DFT results

Ag2PF6 (space group C2/c); DFT-r2SCAN; solar absorptivity of the opaque material: 72 %; T_lum (film thickness 10 nm): 99 %